Within r2SCAN+rVV10, Sc on Ge's site in alpha-GeTe (R3m) is found to have a Bader charge on Sc for defect charge state q = +1 of 1.66 e.